antipolar orthorhombic ZrO2 (space group Pbca) in which gallium substitutes for 12.5% of the cations and fluorine for 6.25% of the anions (no applied stress, one SQS realization with cell contents Zr28Ga4O60F4) was studied in r²SCAN (remark: not checked against measurements), where its computed band gap (counting any defect levels) equals 4.2 eV.
Within HSE06 on r2SCAN+rVV10 geometries, a 5-layer stack of BN in Ab Ba Ac Ca Ac stacking (site letters run upward through the stack, cations lowercase and anions uppercase) (remark: not checked against measurements) is found to have a computed band gap of 5.5 eV.
w-Al0.83Sc0.17N:Lu with Lu at 2.08% of cation sites (no applied stress, one SQS realization with cell contents Al39Sc8LuN48) was studied in LDA (remark: the same calculation in HSE06 missed its lab check), where its computed band gap (counting any defect levels) equals 3.7 eV.
(Al,Sc):ZrO2, tetragonal P42/nmc, 6.25% Al plus 6.25% Sc cation-site substitution with compensating vacancies on 3.12% of O sites (no applied stress, one SQS realization with cell contents Zr28Al2Sc2O62) was studied in HSE06 on r2SCAN+rVV10 geometries (remark: not checked against measurements; the tetragonal cell is distorted, and is tetragonal only on average), where its computed band gap (counting any defect levels) equals 5.4 eV.
Within HSE06 on r2SCAN+rVV10 geometries, Pca21-phase ZrO2 doped with 3.12% La and 3.12% Al (cation-site basis) and containing 1.56% compensating O vacancies (O-site basis) (zero stress, single Zr30LaAlO63 SQS, homogeneous polarization switching via Pbcm, O ions crossing the cation planes) is found to have a computed band gap (at the transition state) of 4.9 eV.
Within HSE06 on r2SCAN+rVV10 geometries, polar orthorhombic (Pca21) ZrO2 with Sr on 3.12% of the cation sites and compensating vacancies on 1.56% of the O sites ((111) film at +1% biaxial strain, one quasi-random Zr31SrO63 cell, lowest unconstrained path found for polarization reversal in 32 formula units) is found to have a computed band gap (at the transition state) of 5.5 eV.
Within HSE06 on r2SCAN+rVV10 geometries, SrTiO3 perovskite with 2 H_i and 1 V_Sr per 8 f.u. (Pm-symmetry configuration, lowest in energy of those found, stress σ = 0) (remark: not checked against measurements) is found to have a computed band gap of 3.6 eV.
Within HSE06 on r2SCAN+rVV10 geometries, tetragonal (P42/nmc) Hf0.5Zr0.5O2 with La on 12.5% of the cation sites and compensating vacancies on 3.12% of the O sites (clamped to the polar phase's (001) plane at 0% biaxial strain, in its own lowest orientation, one quasi-random Hf14Zr14La4O62 cell) (remark: not checked against measurements; the tetragonal cell is distorted, and is tetragonal only on average) is found to have a computed band gap (counting any defect levels) of 5.4 eV.